According to rev-vdW-DF2 with HSE06 band edges, a Zr-for-Ge substitution (Zr$_\text{Ge}$) in argutite (GeO$_2$) (Δμ$_i$ = 0 for all elements, relative to the elemental phases) (remark: not checked against measurements) has a formation energy with Fermi level in mid gap of -3.80 eV and a most stable charge with Fermi level in mid gap of 0.00 e.
At the rev-vdW-DF2 with HSE06 band edges level, a Zr-for-Ga substitution (Zr$_\text{Ga}$) in CuAu-ordered Ga$_{0.5}$Al$_{0.5}$As (ordered alloy, elemental reference states for all atomic chemical potentials) (remark: not checked against measurements) shows a formation energy with Fermi level in mid gap of 0.71 eV and a most stable charge with Fermi level in mid gap of 1 e.
At the HSE06 level, Re substituting for Sn in tetragonal rutile tin dioxide (using elemental reference phases for the atomic chemical potentials) (remark: a hybrid suits this metal reservoir poorly; not checked against measurements) shows a formation energy with Fermi level in mid gap of -0.25 eV, a most stable charge with Fermi level in mid gap of 2 e, a formation energy with Fermi level at valence band top (charge +3) of -3.44 eV, a formation energy with Fermi level at valence band top (charge +2) of -3.12 eV, a formation energy with Fermi level at valence band top (charge +1) of -1.35 eV and a formation energy with Fermi level at valence band top (charge 0) of 1.12 eV.
According to rev-vdW-DF2 with HSE06 band edges, B on As's site in zinc-blende AlAs [F-43m] (with the pure elements as reservoirs) (remark: not checked against measurements) has a formation energy with Fermi level in mid gap of 2.87 eV and a most stable charge with Fermi level in mid gap of -2 e.
According to r²SCAN+rVV10 with HSE06 band edges, Ge on In's site in zinc-blende InSb [F-43m] (with the pure elements as reservoirs) (remark: an unsure finite-size correction; not checked against measurements) has a formation energy with Fermi level in mid gap of 0.83 eV and a most stable charge with Fermi level in mid gap of 1 e.
According to r²SCAN with HSE06 band edges, a Sn-for-Al substitution (Sn$_\text{Al}$) in ordered Sc$_{0.125}$Al$_{0.875}$N [Cm, monoclinic] (ordered alloy, Wyckoff position 2a, coordinated by 4 N at an average distance of 1.91 Å, chemical potentials referenced to the elemental phases) (remark: not checked against measurements) has a formation energy with Fermi level in mid gap of 3.86 eV and a most stable charge with Fermi level in mid gap of 1 e.
According to r²SCAN+rVV10 with HSE06 band edges, Al in an interstitial position (Al$_\text{i}$) in AsGeSe [Pnna, orthorhombic] (Δμ$_i$ = 0 for all elements, relative to the elemental phases) (remark: a lower state may be missing; not checked against measurements) has a formation energy with Fermi level in mid gap of 1.45 eV and a most stable charge with Fermi level in mid gap of 1 e.
At the HSE06 level, H in an interstitial position (H$_\text{i}$) in alpha-quartz O$_2$Si [P3$_2$21, trigonal] (Δμ$_i$ = 0 for all elements, relative to the elemental phases) (remark: not checked against measurements) shows a formation energy with Fermi level in mid gap of 1.03 eV, a most stable charge with Fermi level in mid gap of 1 e, a formation energy with Fermi level at valence band top (charge +1) of -2.88 eV and a formation energy with Fermi level at valence band top (charge -1) of 7.41 eV.
At the HSE06 level, a substitutional Re impurity (Re$_\text{Si}$) in Si (Δμ$_i$ = 0 for all elements, relative to the elemental phases) (remark: a hybrid suits this metal reservoir poorly; not checked against measurements) shows a formation energy with Fermi level in mid gap of 2.95 eV, a most stable charge with Fermi level in mid gap of -1 e, a formation energy with Fermi level at valence band top (charge +1) of 3.03 eV, a formation energy with Fermi level at valence band top (charge 0) of 3.08 eV and a formation energy with Fermi level at valence band top (charge -1) of 3.52 eV.
According to r²SCAN+rVV10 with HSE06 band edges, interstitial Zn in α-GeTe [R3m] (with the pure elements as reservoirs) (remark: a lower state may be missing; not checked against measurements) has a formation energy with Fermi level in mid gap of 1.42 eV and a most stable charge with Fermi level in mid gap of 2 e.
According to r²SCAN with HSE06 band edges, Cr on Ge's site in GeSi3 [P-4m2] (an ordered alloy, with the pure elements as reservoirs) (remark: not checked against measurements) has a formation energy with Fermi level in mid gap of 2.28 eV and a most stable charge with Fermi level in mid gap of 0.00 e.
According to r²SCAN+rVV10 with HSE06 band edges, a Re-for-Zn substitution (Re$_\text{Zn}$) in TeZn (under the most favourable growth conditions for the dopant, Δμ_Re = 0 eV and Δμ_Zn = -0.82 eV relative to the elemental phases) (remark: not checked against measurements) has a formation energy with Fermi level in mid gap of 3.83 eV.
At the r²SCAN with HSE06 band edges level, Ti in an interstitial position (Ti$_\text{i}$) in MgO (Δμ$_i$ = 0 for all elements, relative to the elemental phases) (remark: a lower state may be missing; an unsure finite-size correction; not checked against measurements) shows a formation energy with Fermi level in mid gap of 6.98 eV and a most stable charge with Fermi level in mid gap of 3 e.
According to r²SCAN with HSE06 band edges, Cr in an interstitial position (Cr$_\text{i}$) in beta-N$_4$Si$_3$ (Δμ$_i$ = 0 for all elements, relative to the elemental phases) (remark: a lower state may be missing; not checked against measurements) has a formation energy with Fermi level in mid gap of 3.15 eV and a most stable charge with Fermi level in mid gap of 1 e.
At the HSE06 level, interstitial Na in C [Fd-3m] (with the pure elements as reservoirs) (remark: a lower state may be missing; not checked against measurements) shows a formation energy with Fermi level in mid gap of 17.54 eV, a most stable charge with Fermi level in mid gap of 1 e, a formation energy with Fermi level at valence band top (charge +1) of 14.89 eV and a formation energy with Fermi level at valence band top (charge 0) of 18.79 eV.
At the HSE06 level, a Se-for-Ge substitution (Se$_\text{Ge}$) in zinc-blende Ge$_{0.5}$Si$_{0.5}$ (Δμ$_i$ = 0 for all elements, relative to the elemental phases) (remark: not checked against measurements) shows a formation energy with Fermi level in mid gap of 1.65 eV, a most stable charge with Fermi level in mid gap of 1 e, a formation energy with Fermi level at valence band top (charge +2) of 0.69 eV, a formation energy with Fermi level at valence band top (charge +1) of 1.10 eV and a formation energy with Fermi level at valence band top (charge 0) of 1.88 eV.
At the rev-vdW-DF2 with HSE06 band edges level, As in an interstitial position (As$_\text{i}$) in anatase O$_2$Ti (Δμ$_i$ = 0 for all elements, relative to the elemental phases) (remark: a lower state may be missing; an unsure finite-size correction; not checked against measurements) shows a formation energy with Fermi level in mid gap of -1.94 eV and a most stable charge with Fermi level in mid gap of 5 e.
According to HSE06, Bi on Ga's site in zinc-blende GaAs [F-43m] (with the pure elements as reservoirs) (remark: not checked against measurements) has a formation energy with Fermi level in mid gap of 2.65 eV, a most stable charge with Fermi level in mid gap of 1 e, a formation energy with Fermi level at valence band top (charge +2) of 1.60 eV, a formation energy with Fermi level at valence band top (charge +1) of 1.97 eV and a formation energy with Fermi level at valence band top (charge 0) of 2.78 eV.
At the rev-vdW-DF2 with HSE06 band edges level, W in an interstitial position (W$_\text{i}$) in AlSb (Δμ$_i$ = 0 for all elements, relative to the elemental phases) (remark: a lower state may be missing; not checked against measurements) shows a formation energy with Fermi level in mid gap of 4.04 eV and a most stable charge with Fermi level in mid gap of 0.00 e.
According to HSE06, P on Zr's site in ZrO2 [Pca21] (with the pure elements as reservoirs) (remark: a hybrid suits this metal reservoir poorly; not checked against measurements) has a formation energy with Fermi level in mid gap of 5.99 eV, a most stable charge with Fermi level in mid gap of 1 e, a formation energy with Fermi level at valence band top (charge +1) of 3.22 eV and a formation energy with Fermi level at valence band top (charge -1) of 10.20 eV.
According to HSE06, Al in an interstitial position (Al$_\text{i}$) in cubic Dy$_2$O$_3$ (Δμ$_i$ = 0 for all elements, relative to the elemental phases) (remark: a lower state may be missing; the guest's 4f shell is frozen; not checked against measurements) has a formation energy with Fermi level in mid gap of -0.66 eV, a most stable charge with Fermi level in mid gap of 3 e, a formation energy with Fermi level at valence band top (charge +3) of -8.87 eV, a formation energy with Fermi level at valence band top (charge +2) of -4.69 eV, a formation energy with Fermi level at valence band top (charge +1) of -0.20 eV and a formation energy with Fermi level at valence band top (charge 0) of 4.60 eV.
According to r²SCAN with HSE06 band edges, an Au-for-Zr substitution (Au$_\text{Zr}$) in ordered Hf$_{0.5}$Zr$_{0.5}$O$_2$ [P2$_1$, monoclinic] (ordered alloy, elemental reference states for all atomic chemical potentials) (remark: not checked against measurements) has a formation energy with Fermi level in mid gap of 11.32 eV and a most stable charge with Fermi level in mid gap of -1 e.
According to r²SCAN with HSE06 band edges, B-site Zn in zincblende boron phosphide (atoms exchanged with reservoirs of the pure elements) (remark: not checked against measurements) has a formation energy with Fermi level in mid gap of 2.81 eV and a most stable charge with Fermi level in mid gap of -1 e.
At the r²SCAN+rVV10 with HSE06 band edges level, C in an interstitial position (C$_\text{i}$) in 2H-Se$_2$W [P6$_3$/mmc, hexagonal] (Δμ$_i$ = 0 for all elements, relative to the elemental phases) (remark: a lower state may be missing; not checked against measurements) shows a formation energy with Fermi level in mid gap of 3.51 eV and a most stable charge with Fermi level in mid gap of -1 e.
According to r²SCAN with HSE06 band edges, Mo in an interstitial position (Mo$_\text{i}$) in alpha-Ga$_2$O$_3$ [R-3c, rhombohedral] (Δμ$_i$ = 0 for all elements, relative to the elemental phases) (remark: a lower state may be missing; an unsure finite-size correction; the guest may have taken a host atom's site; not checked against measurements) has a formation energy with Fermi level in mid gap of 1.15 eV and a most stable charge with Fermi level in mid gap of 4 e.
At the r²SCAN with HSE06 band edges level, K on Al's site in α-Al2O3 [R-3c] (with the pure elements as reservoirs) (remark: not converged with the cell's size; not checked against measurements) shows a formation energy with Fermi level in mid gap of 8.06 eV and a most stable charge with Fermi level in mid gap of -2 e.
At the rev-vdW-DF2 with HSE06 band edges level, a Ba-for-B substitution (Ba$_\text{B}$) in h-BN (Δμ$_i$ = 0 for all elements, relative to the elemental phases) (remark: not converged with the cell's size; not checked against measurements) shows a formation energy with Fermi level in mid gap of 6.12 eV and a most stable charge with Fermi level in mid gap of -1 e.
At the HSE06 level, a Cl-for-O substitution (Cl$_\text{O}$) in OZn (Δμ$_i$ = 0 for all elements, relative to the elemental phases) (remark: not checked against measurements) shows a formation energy with Fermi level in mid gap of 0.82 eV, a most stable charge with Fermi level in mid gap of 1 e and a formation energy with Fermi level at valence band top (charge +1) of -0.45 eV.
At the HSE06 level, Co in an interstitial position (Co$_\text{i}$) in AlN (Δμ$_i$ = 0 for all elements, relative to the elemental phases) (remark: a lower state may be missing; a hybrid suits this metal reservoir poorly; not checked against measurements) shows a formation energy with Fermi level in mid gap of 4.23 eV, a most stable charge with Fermi level in mid gap of 1 e, a formation energy with Fermi level at valence band top (charge +3) of -0.01 eV, a formation energy with Fermi level at valence band top (charge +2) of 0.03 eV, a formation energy with Fermi level at valence band top (charge +1) of 1.43 eV and a formation energy with Fermi level at valence band top (charge 0) of 5.80 eV.
At the r²SCAN+rVV10 with HSE06 band edges level, a Ge-for-Se substitution (Ge$_\text{Se}$) in γ-InSe [R3m, rhombohedral] (at the 3a Wyckoff position, CN = 3 (In), d$_{avg}$ = 2.65 Å, Δμ$_i$ = 0 for all exchanged species, referenced to the pure elements) (remark: not checked against measurements) shows a formation energy with Fermi level in mid gap of 3.00 eV and a most stable charge with Fermi level in mid gap of -1 e.
According to r²SCAN with HSE06 band edges, a Ta-for-In substitution (Ta$_\text{In}$) in bixbyite In$_2$O$_3$ (24d site, coordinated by 6 O at 2.19 Å on average, elemental reservoirs) (remark: not checked against measurements) has a formation energy with Fermi level in mid gap of -6.34 eV and a most stable charge with Fermi level in mid gap of 2 e.
According to r²SCAN+rVV10 with HSE06 band edges, a Ge-for-S substitution (Ge$_\text{S}$) in 2H-MoS$_2$ [P6$_3$/mmc, hexagonal] (Δμ$_i$ = 0 for all elements, relative to the elemental phases) (remark: not checked against measurements) has a formation energy with Fermi level in mid gap of 3.03 eV and a most stable charge with Fermi level in mid gap of -1 e.